| Compound | Functional | Shortest Ta–Si bond length between adsorbate and surface [Å] | Shortest bond from adsorbate Ta to surface Ta [Å] | Shortest C–Si bond length between adsorbate and surface [Å] | Shortest C–Ta bond length between adsorbate and surface [Å] | max. Ta-C bond length (adsorbate) [Å] | Longest C-C bond length in the adsorbate [Å] |
|---|---|---|---|---|---|---|---|
| Ta(cyclo[CCHCHCHCH])Cp adsorbed on Si-terminated TaSi2(10-12) | rev-vdW-DF2 | 2.53 | 3.04 | 1.93 | 2.44 | 2.44 | 1.52 |